HISS run on interstitial hydrogen near the interface between amorphous Hf0.5Zr0.5O2 and the underlying amorphous SiO2, site in a-Hf0.5Zr0.5O2 at 4.5 Å from interface no. 1, bound to 1 O in the +2 state and to 1 Hf plus 1 Zr in the -2 state (remark: one site in one model; its depth differs with its charge; the same calculation in HSE06 missed its lab check) finished: trap energy E_T − E_V for the +1/-1 transition, with respect to the a-Hf0.5Zr0.5O2 valence band = 4.56 eV